| Formula | Space group | Case | Method | Specific surface energy [J m-2] |
|---|---|---|---|---|
| ordered MoP<sub>1.5</sub>As<sub>0.5</sub> | Cm | (010) surface plane, 7.9 Å thick film | r²SCAN | 2.33 |